First-principles data

[r²SCAN] alpha-quartz silica (space group No. 154), substitutional N impurity at the O site neighboring a substitutional Ga impurity at the Si site, most favourable atomic arrangement for each defect charge (remark: not checked against measurements): (0/-1) thermodynamic transition level above the valence band edge = 2.08 eV, d(ET − EV)/dp, 0/-1 level = -8 meV/GPa, ∂(E_CBM − ε(0/-1))/∂P = 101 meV/GPa
[PBEsol] a single Pt adatom at a B step (with a triangular microfacet) of Ag(111) (remark: the same calculation in r2SCAN+rVV10 missed its lab check on barriers; the adatom is metastable, as it's lower once it enters or rearranges the surface): activation energy for adatom hopping on the upper terrace = 0.042 eV, step-edge diffusion barrier (hopping along the step's foot) = 0.568 eV, downhill hopping barrier across the step, from the upper edge = 0.862 eV, excess energy of the hop-down transition state over the terrace-hop transition state = 0.742 eV, interlayer diffusion barrier by the exchange (push-out) mechanism, from the upper step edge = 0.005 eV, saddle-point energy for step descent by exchange relative to the terrace-diffusion saddle point = -0.114 eV
[HSE06 band edges on the r2SCAN+rVV10 line-up] (001)-oriented polar orthorhombic Hf0.5Zr0.5O2 (space group Pca2_1) between short-circuited (110)-oriented tungsten electrodes, 8 cation planes thick, ordered alloy, bcc W strained to fit the film, abrupt single-domain model, polarization counted from cubic fluorite, with Mo in place of all the outermost cations and 1 O added for each outermost cation at its top interface, polarized away from the top interface (remark: this method missed its lab check; sensitive to spin): conduction-band offset from the electrode Fermi level (P away from the interface) = 2.63 eV, electron Schottky barrier height with polarization pointing toward the interface = 2.47 eV, hole SBH at the interface on the tail side of the polarization vector = 3.16 eV, hole SBH at the interface on the head side of the polarization vector = 3.33 eV
[r2SCAN-D4//ωB97X-D3(BJ)] gaseous TaCl4(hfac), name: tetrachloro(hexafluoroacetylacetonato)tantalum (remark: not checked against measurements): vertical IP = 10.04 eV, adiabatic ionization energy = 9.74 eV, vertical electron affinity (VEA) = 2.88 eV, adiabatic EA = 3.46 eV, anion vertical detachment energy = 3.96 eV
[HSE06 at r2SCAN's lattice] bixbyite yttrium oxide, substitutional F impurity at the O site neighboring a substitutional Al impurity at the Y site, charge -1, C1 symmetry, local vibrational mode: the highest of 2 (remark: its lab check passed, but had no case like this; the structure may be metastable in r2SCAN): harmonic frequency = 653 cm^-1
[HSE06] monoclinic hafnium oxide (space group No. 14), substitutional Se impurity at the O site, charge +1, spin 1/2, on the O site with 3 Hf at a mean 2.08 Å, about C1 symmetry, nucleus: O with 3 Hf at 2.05 to 2.25 Å, 2.44 Å from the atom with the most spin (remark: this charge is never the stable one): local p-channel spin population (PAW-sphere projection) = 0.180 electrons
[r²SCAN] gallium nitride (GaN), Be interstitial neighboring a substitutional Sc impurity at the Ga site, in the q = +2 charge state: Ga Bader charge averaged over 2 atoms located 3.8 Å from the center of the defect = 1.59 e, Q_Ga (Bader, single atom at r = 3.9 Å from the defect centre) = 1.58 e, Q_N (Bader, single atom at r = 4.5 Å from the defect centre) = -1.61 e
[DD-PBE0 on HSE06 geometries] wurtzite AlN (space group P63mc), Ni on Al's site, charge +1, spin 1, about C3v symmetry, nucleus: Al with 4 N at 1.87 to 1.94 Å, 3.13 Å from the atom with the most spin, mean of 3 alike (remark: may be spin-contaminated): quadrupole coupling constant CQ(²⁷Al) = 5.50 MHz, spin-up minus spin-down electron count in the atom's Voronoi cell = 0.004 electrons
[PW6B95-D3(BJ)//ωB97X-D3(BJ)] product complex of the gas-phase protolysis Rh(C2H4)2(acac) + HI → Rh(C2H4)2I + Hacac, singlet; Hacac: acetylacetone (enol), acac: acetylacetonate (remark: not checked against measurements): enthalpy change from the free reactants at 298 K = -65.7 kJ/mol
[r²SCAN] interstitially incorporated Y in amorphous Si2N2O, ensemble mean over amorphous models, lowest-energy site in each (remark: not checked against measurements; a learned potential made the glass; the guest binds to a flaw of the glass in some cells; a charge between them is left out, as it didn't stay on the guest): (+3/+1) thermodynamic transition level above the valence band edge = 0.47 eV
[ωB97M-V//r2SCAN+rVV10] clean GaAs(110) with adsorbed GeH4, molecularly adsorbed at 0.74 per nm² (remark: the same calculation in r2SCAN+rVV10 missed its lab check): adsorption energy, defined as E(adsorbate/surface) − E(surface) − E(free adsorbate) = -0.39 eV
[rev-vdW-DF2] Ti in place of one Ni atom 4.3 Å below the Al-terminated NiAl(100) surface (remark: this method missed its lab check on pure metals; the clean slab may be magnetic): incorporation energy of Ti in place of Ni with respect to crystalline Ti and ferromagnetic crystalline Ni = 1.88 eV
[HSE06] an O vacancy with added S near the interface of amorphous HfO2 on amorphous In2O3, 0.0 Å into the amorphous HfO2 from interface 1 (remark: one site in one model; shallow levels aren't counted; the defect moves or rebonds away from this site; includes a wider rearrangement of the stack; a more oxidized form may be more stable; its depth differs with its charge): preferred charge state for a Fermi level at the valence band top of amorphous In2O3 = 6 e, equilibrium charge state at EF = EC in a-In2O3 = 0.00 e
[HSE06 on r2SCAN geometries] amorphous In-Zn oxide (In:Zn = 5:1), In atom (bonded to 6 O; to 5 O without the defect; 2.75 Å from the defect) at interstitial H (charge +1; as a hydroxyl; nearest metals Zn at 2.4 Å, In at 2.6 Å, Zn at 2.7 Å, In at 2.7 Å and In at 2.8 Å) (remark: such values missed their lab check, which had only other elements; a learned potential made the glass): ¹¹⁵In nuclear quadrupole coupling constant (C_Q) = -251 MHz
[r2SCAN-D4/SMD//B3LYP-D4] aqueous Si–N hydrolysis of the Si(NH2)3-NH2 cluster model of SiN_x with water as the attacking species, with 1 more explicit water, in pure H2O, adduct-forming associative path (remark: this method missed its lab check; the change with temperature is unreliable; ωB97M-V's Si-N barriers are far below those from measured etch rates): decadic logarithm of the Eyring–Polanyi rate per bond in s⁻¹ at 80 °C in neat water = 0.5, decadic logarithm of the Eyring–Polanyi rate per bond in s⁻¹ at 160 °C in neat water = 1.4
[r2SCAN on PBEsol geometries] tetragonal copper dialuminide (CuAl2) (space group No. 140), random substitution of copper by palladium, defect-to-lattice-site ratio 11.9:100, corresponding to 36% of the copper positions: Fermi-level DOS per atom = 0.36 states/(eV atom)
[r2SCAN-D4//ωB97X-D3(BJ)] gas-phase dissociative electron attachment e⁻ + ZrCl3(hmds) → ZrCl2(hmds)⁻ + Cl, hmds: bis(trimethylsilyl)amido (remark: not checked against measurements): thermodynamic threshold energy at 0 K = 4.13 eV
[HSE06-D3(BJ)//r2SCAN+rVV10 with a ωB97M-V cluster correction] Ge(111) with a single hydrogen atom chemisorbed on each first-layer germanium atom, etch step (*Ge)2Ge(OH)2 + H2O(g) + H2O(g) → (*Ge)Ge(OH)3 + *GeH + H2O(g) (H2O breaking the Ge-Ge back bond, with a second H2O as the proton's relay; once the site has reacted with 1 H2O), 1.25 nm² surface cell (remark: r2SCAN+rVV10 missed its lab check on barriers): Ea (from the adsorbed state) = 2.09 eV, transition-state energy relative to the separated reactants = 1.16 eV, reverse barrier height measured from the adsorbed product state = 1.32 eV
[rev-vdW-DF2] the reaction MoH2Cp2* → MoH2(Cp)* + (Cp)* on Mo(110) precovered with 4.6 H per nm², 1.75 nm² cell (remark: this method missed its lab check on clean surfaces' barriers; an adsorbate's ring lies on the surface, and has nearly left its metal): Ea from the adsorbed reactant = 0.26 eV
[r²SCAN] wurtzite ZnO (space group P63mc), Al on Zn's site next to Na on Zn's site, charge 0, C1 symmetry, local vibrational mode: the 2nd highest of 7, mainly a stretch of O-Al (remark: its lab check passed, but had no case like this): ¹⁶O → ¹⁸O isotope shift of the harmonic frequency for an O atom 1.79 Å from the defect Al atom = -9.1 cm^-1
[r²SCAN] amorphous mixed oxide of indium, gallium and zinc in the atomic proportions 3:2:1, O atom (bonded to 3 In and 1 Ga at 1.95 to 2.36 Å), quenched, defect-free, sample ID 8 (remark: such values missed their lab check; a learned potential made the glass): ¹⁷O QCC (C_Q) = 1.65 MHz, EFG tensor asymmetry = 0.32
[RPBE//r2SCAN+rVV10] hydroxylated monoclinic ZrO2(001), with 7.5 bridging OH per nm², etch step *Zr + *OH + HF(g) + HF(g) → *Zr-F + HF(g) + H2O(g) (HF turning OH into H2O, with a second HF as the proton's relay), 1.07 nm² cell (remark: not checked against measurements): pre-reaction coadsorption energy of the two molecules (negative values indicate binding) = -0.56 eV, net energy change from isolated reactants to isolated products = -0.29 eV, reaction energy ΔE at the most favourable site found (isolated reactants to isolated products) = -0.59 eV, energy of the adsorbed products relative to the separated reactants = -1.03 eV
[r2SCAN on HSE06 geometries] 4H-silicon carbide, F interstitial neighboring a substitutional P impurity at the Si site, 4H polytype, charge +1, spin 1/2, on the quasi-cubic site of Si, about C1 symmetry, nucleus: Si with 4 C at 1.86 to 1.90 Å, 1.9 Å from the atom with the most spin (remark: this charge is never the stable one): spin-up minus spin-down electron count in the atom's Voronoi cell = -0.003 electrons
[r²SCAN] amorphous mixed oxide of indium, gallium and zinc in the atomic proportions 2:1:2, Zn atom (bonded to 5 O; 3.93 Å from the defect) at interstitial H (charge -1; as H on metal; nearest metals Zn at 1.6 Å, In at 2.1 Å, In at 2.6 Å, In at 3.0 Å and In at 3.4 Å) (remark: such values missed their lab check; a learned potential made the glass; usually not the lowest form at this charge): zinc-67 quadrupolar coupling C_Q = -25.0 MHz, EFG tensor asymmetry = 0.82